First-principles data

PBE+D3(BJ) predicts that a two-dimensional (2D) nanosheet of beta-GaSe (N = 2 layers) has a cleavage energy E_cl of 0.30 J m-2. rev-vdW-DF2 predicts that a two-dimensional (2D) nanosheet of CoFeP2S6 in C2 (1-layer) has a cleavage energy E_cl of 0.32 J m-2. r²SCAN+rVV10 gives a two-dimensional (2D) nanosheet of Bi4SSb2Te8 in C2/m (1-layer) a cleavage energy E_cl of 0.29 J m-2. PBE+D3(BJ) gives a sheet of BiInSb2Te6 in Cm (1 layer) a cleavage energy E_cl of 0.47 J m-2. PET-OMat-S+D3(BJ) (machine-learned potential) predicts that a two-dimensional (2D) nanosheet of S3SeW2 in P2/m (N = 2 layers) has a cleavage energy E_cl of 0.56 J m-2. rev-vdW-DF2 gives a sheet of 2H-MoTe2 in P63/mmc (4 layers) a cleavage energy E_cl of 0.35 J m-2. PBE+D3(BJ) gives a two-dimensional (2D) nanosheet of SSeW in R3m (1-layer) a cleavage energy E_cl of 0.59 J m-2. rev-vdW-DF2 predicts that a two-dimensional (2D) nanosheet of Ge2SSe in P2_1/m (1-layer) has a cleavage energy E_cl of 0.50 J m-2. rVV10 gives a two-dimensional (2D) nanosheet of lead tin oxide PbSnO2 in I-4m2 (N = 2 layers) a cleavage energy E_cl of 0.52 J m-2. PBE+D3(BJ) gives a sheet of HfZrSe2Te2 in Cm (2 layers) a cleavage energy E_cl of 0.49 J m-2. rev-vdW-DF2 predicts that a sheet of WSeTe in P-3m1 (3 layers) has a cleavage energy E_cl of 0.41 J m-2. rev-vdW-DF2 gives a two-dimensional (2D) nanosheet of CClGa in P-3m1 (N = 2 layers) a cleavage energy E_cl of 0.25 J m-2. MACE-MPA-0+D3(BJ) (machine-learned potential) predicts that a two-dimensional (2D) nanosheet of lead cadmium iodide PbCdI4 in P2/m (1-layer) has a cleavage energy E_cl of 0.20 J m-2. vdW-DF-cx predicts that a two-dimensional (2D) nanosheet of 1T-Se2Sn in P-3m1 (1-layer) has a cleavage energy E_cl of 0.32 J m-2. PET-OMat-S+D3(BJ) (machine-learned potential) predicts that a two-dimensional (2D) nanosheet of Br3Sb in C2/m (N = 2 layers) has a cleavage energy E_cl of 0.18 J m-2. DFT (LDA) predicts that a two-dimensional (2D) nanosheet of MoSTe in P6_3mc (N = 5 layers) has a cleavage energy E_cl of 0.55 J m-2.